1. paracostibite CoSbS, for T = 600 K: r²SCAN lattice thermal conductivity along the a axis within a single 100 nm grain 4.8 W/mK, phonon thermal conductivity in the b direction inside one 100 nm grain 5.4 W/mK, c-axis lattice thermal conductivity of a single 100 nm grain 3.6 W/mK
2. NiV₂O₆ (space group C2/m), for T = 600 K: r2SCAN+U lattice thermal conductivity along the a axis 3.0 W/mK, b-axis lattice thermal conductivity 4.1 W/mK, κL,c 2.6 W/mK